the gas-phase reaction AsH2(OMe) → AsH2 + OMe was studied in a collision-limit estimate on ωB97M(2)//PBE0-D3(BJ) (remark: not checked against measurements), where its upper-bound log10 k(p→∞) at 200 °C, with k in s⁻¹ equals -12.8, its upper-bound log10 k(p→∞) at 300 °C, with k in s⁻¹ equals -7.4 and its upper-bound log10 k(p→∞) at 400 °C, with k in s⁻¹ equals -3.6.